Computed values

[r2SCAN] Rh2HfGe [I4/mmm, No. 139]: EFG tensor eigenvalue Vzz for Rh = -2.77 ×10²¹ V/m², EFG asymmetry (Rh) = 0.00, EFG tensor eigenvalue Vzz for Hf = -9.47 ×10²¹ V/m², EFG asymmetry (Hf) = 0.00, Hf quadrupolar coupling magnitude = 772 MHz, highest NQR transition frequency for Hf = 165 MHz
[r2SCAN] MgCd2ZnO4 [Imma, No. 74]: EFG tensor eigenvalue Vzz for Mg = -0.60 ×10²¹ V/m², EFG asymmetry (Mg) = 0.03, Mg quadrupolar coupling magnitude = 2.89 MHz, highest NQR transition frequency for Mg = 0.867 MHz, EFG tensor eigenvalue Vzz for Zn = -1.79 ×10²¹ V/m², EFG asymmetry (Zn) = 0.30
[r2SCAN+U] BaFe(AsO4)2 [C2/m]: EFG tensor eigenvalue Vzz for As = -5.88 ×10²¹ V/m², EFG asymmetry (As) = 0.95, As quadrupolar coupling magnitude = 44.2 MHz, highest NQR transition frequency for As = 25.2 MHz
[r2SCAN] barium magnesium carbonate [R-3, No. 148]: EFG tensor eigenvalue Vzz for Ba = 4.97 ×10²¹ V/m², EFG asymmetry (Ba) = 0.00, Ba quadrupolar coupling magnitude = 28.3 MHz, highest NQR transition frequency for Ba = 14.2 MHz, EFG tensor eigenvalue Vzz for Mg = 0.16 ×10²¹ V/m², EFG asymmetry (Mg) = 0.00
[r2SCAN+rVV10] C16H12N2OS [P-1, No. 2]: EFG tensor eigenvalue Vzz for O = -13.7 ×10²¹ V/m², EFG asymmetry (O) = 0.45, O quadrupolar coupling magnitude = 8.51 MHz, highest NQR transition frequency for O = 2.46 MHz, EFG tensor eigenvalue Vzz for S = -23.8 ×10²¹ V/m², EFG asymmetry (S) = 0.78
[r2SCAN] ZrTiFe2 [P4/mmm, No. 123]: EFG tensor eigenvalue Vzz for Zr = 1.85 ×10²¹ V/m², EFG asymmetry (Zr) = 0.00, Zr quadrupolar coupling magnitude = 7.85 MHz, highest NQR transition frequency for Zr = 2.36 MHz, EFG tensor eigenvalue Vzz for Ti = -0.02 ×10²¹ V/m², EFG tensor eigenvalue Vzz for Fe = 0.59 ×10²¹ V/m²
[r2SCAN+rVV10] Y8SnBi5 [I-4]: EFG tensor eigenvalue Vzz for Sn = 5.38 ×10²¹ V/m², EFG asymmetry (Sn) = 0.00
[r2SCAN+rVV10] C8H4N2 [P21/c]: EFG tensor eigenvalue Vzz for N = -8.02 ×10²¹ V/m², EFG asymmetry (N) = 0.06, N quadrupolar coupling magnitude = 3.96 MHz, highest NQR transition frequency for N = 3.03 MHz
[r2SCAN] Sc3ZrC2Se2 [P3m1, No. 156]: EFG tensor eigenvalue Vzz for Zr = 1.01 ×10²¹ V/m², EFG asymmetry (Zr) = 0.00, Zr quadrupolar coupling magnitude = 4.28 MHz, highest NQR transition frequency for Zr = 1.29 MHz
[r2SCAN] K2LiNpS4 [P2/m, No. 10]: EFG tensor eigenvalue Vzz for Li = -0.047 ×10²¹ V/m², EFG asymmetry (Li) = 0.58, Li quadrupolar coupling magnitude = 0.045 MHz, highest NQR transition frequency for Li = 0.024 MHz
[r2SCAN+rVV10] Ta2PtTe6 [C2/m, No. 12]: EFG tensor eigenvalue Vzz for Ta = 13.4 ×10²¹ V/m², EFG asymmetry (Ta) = 0.94, Ta quadrupolar coupling magnitude = 1028 MHz, highest NQR transition frequency for Ta = 199 MHz
[r2SCAN] MgRuAs [P-62m]: EFG tensor eigenvalue Vzz for Mg = -0.66 ×10²¹ V/m², EFG asymmetry (Mg) = 0.81, Mg quadrupolar coupling magnitude = 3.18 MHz, highest NQR transition frequency for Mg = 0.868 MHz, EFG tensor eigenvalue Vzz for Ru = 7.32 ×10²¹ V/m², EFG asymmetry (Ru) = 0.51